Computed values

amorphous HfO2 surface bearing 6.7 OH groups per nm², reaction O-H* + Hf(NMe2)4 → O-Hf(NMe2)3* + HNMe2 (Hf(NMe2)4 = tetrakis(dimethylamido)hafnium) at a full inhibitor layer of trimethoxy(propyl)silane (bound by Si(nPr)(OMe)3 + H* → SiC5H13O2* + CH4O; 2.5 per nm²), 1.19 nm² cell, gas at 10 Pa / transition-state theory on rev-vdW-DF2//r²SCAN+rVV10 (remark: not checked against measurements; an unconfirmed saddle; one patch of a glass that a learned potential made; with estimated vibrations) / Arrhenius activation energy referenced to the adsorbed state at 250 °C 2.76 eV / log10[k(250 °C)/s⁻¹] for the adsorbed precursor state reacting -16.7 / log10 of the reverse rate constant in s⁻¹ at 250 °C 5.1 / log10 of the reactive sticking coefficient at 250 °C -31.3
pristine Ru(0001), reaction Ru(tmm)(CO)3 → C7H5O3Ru* + H* (by C-H scission; Ru(tmm)(CO)3 = tricarbonyl(trimethylenemethane)ruthenium) at a full inhibitor layer of acetic acid (bound by AcOH → C2H3O2* + ½ H2; 7.6 per nm²), less one molecule per cell,, 1.57 nm² cell, gas at 10 Pa / transition-state theory on optB88-vdW//r²SCAN+rVV10 (remark: not checked against measurements; with estimated vibrations) / Arrhenius activation energy referenced to the adsorbed state at 250 °C 2.18 eV / log10[k(250 °C)/s⁻¹] for the adsorbed precursor state reacting -8.5 / log10 of the reverse rate constant in s⁻¹ at 250 °C 9.0 / log10 of the reactive sticking coefficient at 250 °C -21.5
NH2/NH-terminated amorphous Si3N4 (4.3 NH2/nm², 4.3 NH/nm²), reaction N-H* + Ru(EtCp)2 → N-Ru(EtCp)* + EtCpH (Ru(EtCp)2 = bis(ethylcyclopentadienyl)ruthenium) at a full inhibitor layer of benzoic acid (bound by PhCOOH + NH2* → C7H5O2* + NH3; 4.3 per nm²), 1.16 nm² cell, gas at 10 Pa / transition-state theory on r²SCAN+rVV10 (remark: not checked against measurements; from a constrained structure, not a true saddle; its edge-sharing tetrahedra may be unusually reactive; one patch of a glass that a learned potential made; the slab has a lower form; with estimated vibrations) / Arrhenius activation energy referenced to the adsorbed state at 250 °C 9.80 eV / log10 of the pre-exponential factor for the reaction from the adsorbed state in s⁻¹ at 250 °C 12.9 / log10[k(250 °C)/s⁻¹] for the adsorbed precursor state reacting -81.5 / log10 of the reactive sticking coefficient at 250 °C -94.0
amorphous SiO2 surface bearing 4.1 OH groups per nm², reaction O-H* + Ru(EtCp)2 → O-Ru(EtCp)* + EtCpH (Ru(EtCp)2 = bis(ethylcyclopentadienyl)ruthenium) at a full inhibitor layer of trimethoxy(propyl)silane (bound by Si(nPr)(OMe)3 + H* → SiC5H13O2* + CH4O; 2.8 per nm²), less one molecule per cell,, 1.45 nm² cell, gas at 10 Pa / transition-state theory on HSE06-D3(BJ)//r²SCAN+rVV10 (remark: not checked against measurements; one patch of a glass that a learned potential made; the slab has a lower form; with estimated vibrations) / Arrhenius activation energy referenced to the adsorbed state at 250 °C 2.60 eV / log10[k(250 °C)/s⁻¹] for the adsorbed precursor state reacting -14.0 / log10 of the reverse rate constant in s⁻¹ at 250 °C 5.8 / activation energy from the local Arrhenius slope for gaseous product desorption at 250 °C 1.04 eV / log10 k in s⁻¹ for the product desorption step at 250 °C 7.7 / log10 of the reactive sticking coefficient at 250 °C -25.2
amorphous Al2O3 surface bearing 7.2 OH groups per nm², reaction acetone → acetone* (bound by its C and its O), 1.11 nm² cell, gas at 10 Pa / transition-state theory on r²SCAN+rVV10 (remark: this method missed its lab check on sticking probabilities; a lower path may exist; includes a surface proton's move; one patch of a glass that a learned potential made; the slab has a lower form) / Arrhenius activation energy referenced to the adsorbed state at 250 °C 1.08 eV / log10 of the pre-exponential factor for the reaction from the adsorbed state in s⁻¹ at 250 °C 12.0 / log10[k(250 °C)/s⁻¹] for the adsorbed precursor state reacting 1.6 / log10 of the forward rate per site in s⁻¹ at 250 °C, ignoring the reverse reaction -1.7
pristine Mo(110), reaction C5H13O2Si* + H2O → C5H14O2Si + OH* at a full inhibitor layer of trimethoxy(propyl)silane (bound by Si(nPr)(OMe)3 → SiC5H13O2* + CH2O* + ½ H2; 2.0 per nm²), 1.54 nm² cell, gas at 10 Pa / transition-state theory on r²SCAN+rVV10 (remark: this method missed its lab check on layers' densities and losses; the saddle may be that of another motion) / Arrhenius activation energy referenced to the adsorbed state at 250 °C 0.47 eV / log10 of the pre-exponential factor for the reaction from the adsorbed state in s⁻¹ at 250 °C 13.4 / log10[k(250 °C)/s⁻¹] for the adsorbed precursor state reacting 8.9 / log10 of the reactive sticking coefficient at 250 °C -2.7
bare W(110), reaction Mo(cht)(CO)3 → C10H7MoO3* + H* (by C-H scission; Mo(cht)(CO)3 = tricarbonyl(cycloheptatriene)molybdenum) at a full inhibitor layer of trimethoxy(propyl)silane (bound by Si(nPr)(OMe)3 → SiC5H13O2* + CH2O* + ½ H2; 2.0 per nm²), less one molecule per cell,, 1.48 nm² cell, gas at 10 Pa / transition-state theory on r²SCAN+rVV10 (remark: not checked against measurements; the reference layer relaxed to a lower form; with estimated vibrations) / Arrhenius activation energy referenced to the adsorbed state at 250 °C 1.29 eV / log10 of the pre-exponential factor for the reaction from the adsorbed state in s⁻¹ at 250 °C 13.1 / log10[k(250 °C)/s⁻¹] for the adsorbed precursor state reacting 0.6 / log10 of the reverse rate constant in s⁻¹ at 250 °C 4.9 / log10 of the reactive sticking coefficient at 250 °C 0.0
TiN (100), bare, reaction Ru(EtCp)2 → C14H17Ru* + H* (by C-H scission, on the surface's metal atoms; Ru(EtCp)2 = bis(ethylcyclopentadienyl)ruthenium) at a full inhibitor layer of isopropanol (bound by iPrOH → C3H7O* + ½ H2; 5.0 per nm²), less one molecule per cell,, 1.78 nm² cell, gas at 10 Pa / transition-state theory on rev-vdW-DF2//r²SCAN+rVV10 (remark: not checked against measurements; with estimated vibrations) / Arrhenius activation energy referenced to the adsorbed state at 250 °C 2.11 eV / log10[k(250 °C)/s⁻¹] for the adsorbed precursor state reacting -6.8 / log10 of the reverse rate constant in s⁻¹ at 250 °C 5.2 / log10 of the reactive sticking coefficient at 250 °C -19.6
hydroxylated ZrO2(-111) in the monoclinic phase, with 4.5 bridging OH/nm², reaction Mo(PhEt)2 → Mo(PhEt)* + PhEt (Mo(PhEt)2 = bis(ethylbenzene)molybdenum), 1.33 nm² cell, gas at 10 Pa / transition-state theory on HSE06-D3(BJ)//r²SCAN+rVV10 (remark: r2SCAN+rVV10 missed its lab check on sticking probabilities; a higher saddle may lie on the way; a lower path may exist; an upper limit) / Arrhenius activation energy referenced to the adsorbed state at 250 °C 1.64 eV / log10[k(250 °C)/s⁻¹] for the adsorbed precursor state reacting -2.2 / log10 of the reactive sticking coefficient at 250 °C -8.1
pristine Cu(111), reaction Ru(EtCp)2 → C14H17Ru* + H* (by C-H scission; Ru(EtCp)2 = bis(ethylcyclopentadienyl)ruthenium) at a full inhibitor layer of CF3COOH (bound by CF3COOH → C2O2F3* + ½ H2; 6.1 per nm²), less one molecule per cell,, 1.48 nm² cell, gas at 10 Pa / transition-state theory on rev-vdW-DF2//r²SCAN+rVV10 (remark: not checked against measurements; the adsorbed precursor is ionized, so this holds only at about one per cell; with estimated vibrations) / Arrhenius activation energy referenced to the adsorbed state at 250 °C 1.45 eV / log10[k(250 °C)/s⁻¹] for the adsorbed precursor state reacting -0.1
amorphous TiO2 surface bearing 4.1 OH groups per nm², reaction O-H* + TiCl4 → O-TiCl3* + HCl at a full inhibitor layer of butanethiol (bound by BuSH + OH* → C4H9S* + H2O; 2.7 per nm²), less one molecule per cell,, 1.46 nm² cell, gas at 10 Pa / transition-state theory on r²SCAN+rVV10 (remark: not checked against measurements; a higher saddle may lie on the way; an unconfirmed saddle; one patch of a glass that a learned potential made; with estimated vibrations) / Arrhenius activation energy referenced to the adsorbed state at 250 °C 0.90 eV / log10 of the pre-exponential factor for the reaction from the adsorbed state in s⁻¹ at 250 °C 13.1 / log10[k(250 °C)/s⁻¹] for the adsorbed precursor state reacting 4.4 / log10 of the reactive sticking coefficient at 250 °C 0.0